Simulation summary

* 1L-Sb2Te3/1L-SnSe2: r²SCAN+rVV10 with HSE06 band edges (remark: unreliable, as it has next to no gap; this method failed a lab check: barrier for holes) valence band discontinuity ΔEv (positive if higher in SnSe2) -1.16 eV
* 1L-WTeSe/1L-MoTe2: r²SCAN+rVV10 with HSE06 band edges (remark: this method failed a lab check: barrier for holes) valence band discontinuity ΔEv (positive if higher in MoTe2) 0.279 eV